DFT results

| Formula | Case | Functional | Remark | Result |
|---|---|---|---|---|
| gaseous MnBr(CO)5⁺ | cation of: bromopentacarbonylmanganese | ωB97M-V//ωB97X-D3(BJ) | a ground state's spin is unsure | ground-state spin multiplicity (2S + 1) 2 |
| gaseous Zr(NEt2)⁻ | anion of: (diethylamido)zirconium | ωB97M-V//ωB97X-D3(BJ) | - | ground-state spin multiplicity (2S + 1) 3 |
| gaseous IrCl2(NH2)⁻ | anion of: amidodichloroiridium | ωB97M-V//ωB97X-D3(BJ) | - | ground-state spin multiplicity (2S + 1) 2 |
| gaseous Cu(acac)(SMe2)⁺ | cation of: (acetylacetonato)(dimethyl sulfide)copper | ωB97M-V//ωB97X-D3(BJ) | - | ground-state spin multiplicity (2S + 1) 2 |
| gaseous Cu(hfac)2(NH3) | hfac: hexafluoroacetylacetonato | ωB97M-V//PBE0-D3(BJ) | - | ground-state multiplicity 2 |
| gaseous Hf(SH)⁻ | rearranged, anion of: (sulfanyl)hafnium | ωB97M-V//ωB97X-D3(BJ) | - | ground-state spin multiplicity (2S + 1) 1 |
| gaseous MoCp2Cl⁺ | cation of: chlorobis(cyclopentadienyl)molybdenum | ωB97M-V//ωB97X-D3(BJ) | a ground state's spin is unsure | ground-state spin multiplicity (2S + 1) 1 |
| gaseous HfH⁺ | cation of: hafnium monohydride | ωB97M-V//ωB97X-D3(BJ) | spin-contaminated | ground-state spin multiplicity (2S + 1) 1 |
| gaseous Mo(NtBu)(OH)⁻ | anion of: (tert-butylimido)(hydroxo)molybdenum | ωB97M-V//ωB97X-D3(BJ) | - | ground-state spin multiplicity (2S + 1) 3 |
| gaseous NbH4⁻ | anion of: niobium tetrahydride | ωB97M-V//ωB97X-D3(BJ) | - | ground-state spin multiplicity (2S + 1) 3 |
| gaseous Pt(cyclo[CH2CH2CHCHCH2CHCHCH])(CH3)2 | - | ωB97M-V//ωB97X-D3(BJ) | - | spin multiplicity of the ground state 2 |
| gaseous HfCp(NH2)⁻ | anion of: amido(cyclopentadienyl)hafnium | ωB97M-V//ωB97X-D3(BJ) | - | ground-state spin multiplicity (2S + 1) 2 |
| gaseous OsH4⁺ | cation of: osmium tetrahydride | ωB97M-V//ωB97X-D3(BJ) | - | ground-state spin multiplicity (2S + 1) 2 |
| gaseous Ni(O2CH) | name: (formato)nickel | ωB97M-V//ωB97X-D3(BJ) | - | ground-state spin multiplicity (2S + 1) 2 |
| gaseous Ni(NMe2)2 | name: bis(dimethylamido)nickel | ωB97M-V//ωB97X-D3(BJ) | a ground state's spin is unsure | ground-state spin multiplicity (2S + 1) 3 |
| gaseous AlCl(NiPr2)⁺ | cation of: chloro(diisopropylamido)aluminium | ωB97M-V//ωB97X-D3(BJ) | - | ground-state spin multiplicity (2S + 1) 1 |
| gaseous Ir(EtCp)⁺ | cation of: (ethylcyclopentadienyl)iridium | ωB97M-V//ωB97X-D3(BJ) | - | ground-state spin multiplicity (2S + 1) 2 |
| gaseous BH2(OH2)⁻ | in loosely held pieces, anion of: aquadihydridoboron | ωB97M-V//ωB97X-D3(BJ) | - | ground-state spin multiplicity (2S + 1) 1 |
| gaseous TaOBr⁺ | cation of: bromooxotantalum | ωB97M-V//ωB97X-D3(BJ) | - | ground-state spin multiplicity (2S + 1) 2 |
| gaseous ZnCl | - | ωB97M-V//PBE0-D3(BJ) | - | ground-state multiplicity 2 |
| gaseous MnI(CO)⁻ | anion of: carbonyliodomanganese | ωB97M-V//ωB97X-D3(BJ) | spin-contaminated | ground-state spin multiplicity (2S + 1) 4 |
| gaseous WCl5(OH2)⁺ | cation of: aquapentachlorotungsten | ωB97M-V//ωB97X-D3(BJ) | a structure keeps a stray imaginary mode | ground-state spin multiplicity (2S + 1) 1 |
| gaseous P(SiH3)⁻ | anion of: (silyl)phosphorus | ωB97M-V//ωB97X-D3(BJ) | - | ground-state spin multiplicity (2S + 1) 2 |
| gaseous In(dmap) | dmap: 1-dimethylamino-2-propoxo | ωB97M-V//PBE0-D3(BJ) | - | ground-state multiplicity 1 |